| formula | case | method | remark | result |
|---|---|---|---|---|
| hydrolytic cleavage of the Si-O bond in aqueous Si(CH3)(OH)2-OSiH3 (a cluster representing a low-k OSG dielectric) | +4 explicit H2O, pure H2O, associative | B3LYP-D4/C-PCM | this method missed its lab check | free energy difference at 25 °C between the two points that fix the ωB97M-V barrier (upper minus lower) 109.1 kJ/mol |
| hydroxylated α-Al2O3(0001) slab carrying 15.3 bridging OH groups per square nanometre | reaction O-H* + Sn(tBu)(NMe2)3 → O-Sn(tBu)(NMe2)2* + HNMe2 (first ligand exchange), slab area 1.37 nm² per cell | r²SCAN+rVV10 | not checked against measurements; includes a rearrangement after desorption; other bonds change too | gaseous product desorption energy -0.90 eV |
| tetragonal HfO2 (P42/nmc) whose cation sites are 12.5% Y and 6.25% Ge and whose O sites are 3.12% vacant for charge compensation | zero pressure, one Hf26Y4Ge2O62 SQS | r²SCAN+rVV10 | not checked against measurements; the tetragonal cell is distorted, and is tetragonal only on average | mean optical dielectric constant 4.58 |
| CH3CHCHC adsorbed on Al/Cu-terminated η2-CuAl(001) (axes b < c < a) | - | rev-vdW-DF2 | - | q_Bader(ads) -1.91 e; work-function difference between the surface with and without the adsorbate, one adsorbate per 1.23 nm² -0.13 eV; top harmonic vibrational frequency of the adsorbed species 2989 cm⁻¹ |